In the lab, Xe (solid, Fm-3m) at ambient pressure shows an exciton binding energy of 1 eV (Frenkel exciton, gap minus lowest exciton energy) and a refractive index of 1.49 (40 K). With HSE06+BSE, we obtain for Xe (space group P63/mmc) (at 3 GPa) an Eb (lowest direct exciton) of 0.650 eV, a first bright exciton energy EX of 6.961 eV and a refractive index at 589 nm including excitonic effects of 1.837.
With r2SCAN+rVV10, we obtain for ZrHfSnS6 (space group P3m1, #156) a formation energy per atom of -1.44 eV per atom.